First-principles data

Calculations on Ga2Mn3O8 [C2/m] with r²SCAN+U yield an electrons per atom (filled shells, O 2p) of 5.0 and a band centre from the valence band top (filled shells, O 2p) of -3.55 eV. With DFT (r2SCAN), we obtain for RuYSi2 [P21/m] an electrons per atom (filled shells, Y 4d) of 2.1, a band centre from the Fermi level (filled shells, Y 4d) of -2.62 eV, an electrons per atom (filled shells, Ru 4d) of 7.6, a band centre from the Fermi level (filled shells, Ru 4d) of -2.94 eV, an electrons per atom (filled shells, Si 3p) of 2.8 and a band centre from the Fermi level (filled shells, Si 3p) of -3.82 eV. With r²SCAN+rVV10, we obtain for ordered BaAuAs0.5P0.5 [P-6m2] an electrons per atom (filled shells, As 4p) of 4.5, a band centre from the Fermi level (filled shells, As 4p) of -3.08 eV, an electrons per atom (filled shells, P 3p) of 4.5 and a band centre from the Fermi level (filled shells, P 3p) of -3.13 eV. Calculations on Tl3HSe2O8 [C2/m] with DFT (r2SCAN) yield an electrons per atom (filled shells, Se 4p) of 1.5, a band centre from the valence band top (filled shells, Se 4p) of -5.46 eV, an electrons per atom (filled shells, O 2p) of 4.8 and a band centre from the valence band top (filled shells, O 2p) of -2.46 eV. Calculations on BaPd(NO2)4·H2O [P21/c] with DFT (r2SCAN) yield an electrons per atom (filled shells, Ba 5p) of 6.0, a band centre from the valence band top (filled shells, Ba 5p) of -11.23 eV, an electrons per atom (filled shells, Pd 4d) of 8.7, a band centre from the valence band top (filled shells, Pd 4d) of -2.06 eV, an electrons per atom (filled shells, N 2p) of 2.5 and a band centre from the valence band top (filled shells, N 2p) of -7.67 eV. With DFT (r2SCAN), we obtain for Al2In2Ba [P4/nmm] an electrons per atom (filled shells, Ba 5p) of 5.9, a band centre from the Fermi level (filled shells, Ba 5p) of -14.01 eV, an electrons per atom (filled shells, In 5s) of 1.1, a band centre from the Fermi level (filled shells, In 5s) of -5.99 eV, an electrons per atom (filled shells, In 5p) of 2.4 and a band centre from the Fermi level (filled shells, In 5p) of -2.93 eV. Calculations on ordered Hf0.5Zr0.5PdAgIn [P-4m2] with DFT (r2SCAN) yield an electrons per atom (filled shells, Hf 5d) of 3.0, a band centre from the Fermi level (filled shells, Hf 5d) of -2.55 eV, an electrons per atom (filled shells, Zr 4d) of 3.0, a band centre from the Fermi level (filled shells, Zr 4d) of -2.24 eV, an electrons per atom (filled shells, Pd 4d) of 9.3 and a band centre from the Fermi level (filled shells, Pd 4d) of -3.41 eV. Calculations on Ni3O4 [C2/m] with r²SCAN+U yield an electrons per atom (filled shells, Ni 3d) of 8.1, a band centre from the Fermi level (filled shells, Ni 3d) of -3.87 eV, an electrons per atom (filled shells, O 2p) of 5.0 and a band centre from the Fermi level (filled shells, O 2p) of -4.15 eV. With r²SCAN+rVV10, we obtain for C15H13ClN2O3 [P-1] an electrons per atom (filled shells, C 2p) of 2.7, a band centre from the valence band top (filled shells, C 2p) of -5.37 eV, an electrons per atom (filled shells, H 1s) of 0.6, a band centre from the valence band top (filled shells, H 1s) of -6.34 eV, an electrons per atom (filled shells, O 2p) of 4.5 and a band centre from the valence band top (filled shells, O 2p) of -4.50 eV. With DFT (r2SCAN), we obtain for In3Au3Ca [Pmmn] an electrons per atom (filled shells, Au 5d) of 9.7, a band centre from the Fermi level (filled shells, Au 5d) of -4.94 eV, an electrons per atom (filled shells, In 5s) of 1.3, a band centre from the Fermi level (filled shells, In 5s) of -5.58 eV, an electrons per atom (filled shells, In 5p) of 2.3 and a band centre from the Fermi level (filled shells, In 5p) of -3.35 eV. Calculations on OsRbCsF6 [P312] with DFT (r2SCAN) yield an electrons per atom (filled shells, Cs 5p) of 6.0, a band centre from the valence band top (filled shells, Cs 5p) of -8.48 eV, an electrons per atom (filled shells, Rb 4p) of 6.0, a band centre from the valence band top (filled shells, Rb 4p) of -10.90 eV, an electrons per atom (filled shells, Os 5d) of 5.4 and a band centre from the valence band top (filled shells, Os 5d) of -4.03 eV. Calculations on Cd2BaGe2 [I4/mmm] with DFT (r2SCAN) yield an electrons per atom (filled shells, Ba 5p) of 6.0, a band centre from the Fermi level (filled shells, Ba 5p) of -14.28 eV, an electrons per atom (filled shells, Cd 4d) of 10, a band centre from the Fermi level (filled shells, Cd 4d) of -9.57 eV, an electrons per atom (filled shells, Ge 4s) of 1.7 and a band centre from the Fermi level (filled shells, Ge 4s) of -8.81 eV. Calculations on Al3AuBa [I4mm] with DFT (r2SCAN) yield an electrons per atom (filled shells, Ba 5p) of 5.9, a band centre from the Fermi level (filled shells, Ba 5p) of -13.21 eV, an electrons per atom (filled shells, Au 5d) of 9.6, a band centre from the Fermi level (filled shells, Au 5d) of -5.24 eV, an electrons per atom (filled shells, Al 3p) of 2.4 and a band centre from the Fermi level (filled shells, Al 3p) of -2.76 eV. Calculations on ZnNb3 [Pm-3m] with DFT (r2SCAN) yield an electrons per atom (filled shells, Nb 4d) of 4.4, a band centre from the Fermi level (filled shells, Nb 4d) of -1.88 eV, an electrons per atom (filled shells, Zn 3d) of 9.9 and a band centre from the Fermi level (filled shells, Zn 3d) of -7.11 eV. With DFT (r2SCAN), we obtain for HfScSr2O6 [C2/m] an electrons per atom (filled shells, Sc 3d) of 1.2, a band centre from the Fermi level (filled shells, Sc 3d) of -2.22 eV, an electrons per atom (filled shells, Hf 5d) of 1.8, a band centre from the Fermi level (filled shells, Hf 5d) of -2.64 eV, an electrons per atom (filled shells, O 2p) of 5.0 and a band centre from the Fermi level (filled shells, O 2p) of -1.59 eV. Calculations on Ru3Sc3SiAs2 [P-62m] with DFT (r2SCAN) yield an electrons per atom (filled shells, Sc 3d) of 1.9, a band centre from the Fermi level (filled shells, Sc 3d) of -2.74 eV, an electrons per atom (filled shells, Ru 4d) of 7.5, a band centre from the Fermi level (filled shells, Ru 4d) of -2.55 eV, an electrons per atom (filled shells, Si 3p) of 2.8 and a band centre from the Fermi level (filled shells, Si 3p) of -4.16 eV. Calculations on Sn2Ni2Mg [Pmmn] with DFT (r2SCAN) yield an electrons per atom (filled shells, Ni 3d) of 9.0, a band centre from the Fermi level (filled shells, Ni 3d) of -1.94 eV, an electrons per atom (filled shells, Sn 5s) of 1.5, a band centre from the Fermi level (filled shells, Sn 5s) of -7.98 eV, an electrons per atom (filled shells, Sn 5p) of 3.1 and a band centre from the Fermi level (filled shells, Sn 5p) of -3.59 eV. Calculations on C17H9Cl2NO3Pb [P-1] with r²SCAN+rVV10 yield an electrons per atom (filled shells, Cl 3p) of 5.5 and a band centre from the valence band top (filled shells, Cl 3p) of -1.46 eV. Calculations on BaPd2Si2 [Cmcm] with DFT (r2SCAN) yield an electrons per atom (filled shells, Ba 5p) of 6.0, a band centre from the Fermi level (filled shells, Ba 5p) of -13.90 eV, an electrons per atom (filled shells, Pd 4d) of 9.3, a band centre from the Fermi level (filled shells, Pd 4d) of -3.96 eV, an electrons per atom (filled shells, Si 3p) of 3.1 and a band centre from the Fermi level (filled shells, Si 3p) of -3.08 eV. With DFT (r2SCAN), we obtain for Ni9InGe2 [P4/mmm] an electrons per atom (filled shells, Ge 4s) of 1.5, a band centre from the Fermi level (filled shells, Ge 4s) of -9.72 eV, an electrons per atom (filled shells, Ge 4p) of 3.0 and a band centre from the Fermi level (filled shells, Ge 4p) of -4.90 eV. Calculations on Ti2O3F [Pnnm] with r²SCAN+U yield an electrons per atom (filled shells, Ti 3d) of 2.0, a band centre from the valence band top (filled shells, Ti 3d) of -4.85 eV, an electrons per atom (filled shells, O 2p) of 4.9, a band centre from the valence band top (filled shells, O 2p) of -5.04 eV, an electrons per atom (filled shells, F 2p) of 5.6 and a band centre from the valence band top (filled shells, F 2p) of -6.13 eV. Calculations on NbHfSc2O [P4/mmm] with DFT (r2SCAN) yield an electrons per atom (filled shells, Sc 3d) of 1.8, a band centre from the Fermi level (filled shells, Sc 3d) of -1.60 eV, an electrons per atom (filled shells, Hf 5d) of 2.9, a band centre from the Fermi level (filled shells, Hf 5d) of -1.56 eV, an electrons per atom (filled shells, Nb 4d) of 4.5 and a band centre from the Fermi level (filled shells, Nb 4d) of -1.02 eV. Calculations on C3H11N11O3 [P-1] with r²SCAN+rVV10 yield an electrons per atom (filled shells, N 2p) of 3.3 and a band centre from the valence band top (filled shells, N 2p) of -4.81 eV. With DFT (r2SCAN), we obtain for In9Rh4Y11 [Cmmm] an electrons per atom (filled shells, In 5p) of 2.3 and a band centre from the Fermi level (filled shells, In 5p) of -2.11 eV. Calculations on VZr9O20 [P1] with r²SCAN+U yield an electrons per atom (filled shells, Zr 4d) of 1.7, a band centre from the valence band top (filled shells, Zr 4d) of -4.16 eV, an electrons per atom (filled shells, V 3d) of 2.9, a band centre from the valence band top (filled shells, V 3d) of -3.25 eV, an electrons per atom (filled shells, O 2p) of 4.9 and a band centre from the valence band top (filled shells, O 2p) of -3.22 eV. With r²SCAN+rVV10, we obtain for Np2URb2S6 [C2/m] an electrons per atom (filled shells, Np 5f) of 4.2, a band centre from the valence band top (filled shells, Np 5f) of -0.49 eV, an electrons per atom (filled shells, S 3p) of 4.7 and a band centre from the valence band top (filled shells, S 3p) of -3.03 eV. With r²SCAN+rVV10, we obtain for TlAgRe2O8 [C2/m] an electrons per atom (filled shells, Tl 6s) of 1.9, a band centre from the valence band top (filled shells, Tl 6s) of -2.36 eV, an electrons per atom (filled shells, Tl 6p) of 0.4, a band centre from the valence band top (filled shells, Tl 6p) of -4.32 eV, an electrons per atom (filled shells, Ag 4d) of 9.9 and a band centre from the valence band top (filled shells, Ag 4d) of -1.03 eV. Calculations on Ca9Sr3Ba [Cc] with DFT (r2SCAN) yield an electrons per atom (filled shells, Ba 5p) of 6.0 and a band centre from the Fermi level (filled shells, Ba 5p) of -14.42 eV. With DFT (r2SCAN), we obtain for Ti3CN2 [Immm] an electrons per atom (filled shells, Ti 3d) of 2.5, a band centre from the Fermi level (filled shells, Ti 3d) of -4.02 eV, an electrons per atom (filled shells, C 2p) of 3.4, a band centre from the Fermi level (filled shells, C 2p) of -3.94 eV, an electrons per atom (filled shells, N 2p) of 4.2 and a band centre from the Fermi level (filled shells, N 2p) of -5.24 eV. With r²SCAN+U, we obtain for InMnFrF6 [Imma] an electrons per atom (filled shells, F 2p) of 5.7 and a band centre from the valence band top (filled shells, F 2p) of -4.54 eV. Calculations on GaIr4La2P3 [P-4m2] with DFT (r2SCAN) yield an electrons per atom (filled shells, La 5d) of 2.3, a band centre from the Fermi level (filled shells, La 5d) of -3.31 eV, an electrons per atom (filled shells, La 4f) of 0.2, a band centre from the Fermi level (filled shells, La 4f) of -2.27 eV, an electrons per atom (filled shells, Ir 5d) of 7.9 and a band centre from the Fermi level (filled shells, Ir 5d) of -3.48 eV. With DFT (r2SCAN), we obtain for Sn5La2Ca [Cmcm] an electrons per atom (filled shells, La 5d) of 2.3, a band centre from the Fermi level (filled shells, La 5d) of -2.48 eV, an electrons per atom (filled shells, La 4f) of 0.2, a band centre from the Fermi level (filled shells, La 4f) of -1.44 eV, an electrons per atom (filled shells, Sn 5s) of 1.5 and a band centre from the Fermi level (filled shells, Sn 5s) of -7.46 eV.